Calculated properties

Ge3 Si3 Ta2 W1 (space group No. 5), neutral missing tantalum atom (V_Ta), 27-atom host supercell by optB88-vdW → D(E) averaged from about 0.4 eV below to about 0.4 eV above EF 0.309 states/eV per atom
Ga3 Mg3 Pd1 Pt2 (space group No. 157) by HSE06 → D(E) averaged from about 0.4 eV below to about 0.4 eV above EF 0.272 states/eV per atom
N3 Nb1 Ti1 W1 (space group No. 174), neutral missing niobium atom (V_Nb), 36-atom host supercell by r2SCAN → D(E) averaged from about 0.4 eV below to about 0.4 eV above EF 0.183 states/eV per atom
As1 In7 Sb6 (space group No. 160) by r2SCAN → D(E) averaged from about 0.4 eV below to about 0.4 eV above EF 0.060 states/eV per atom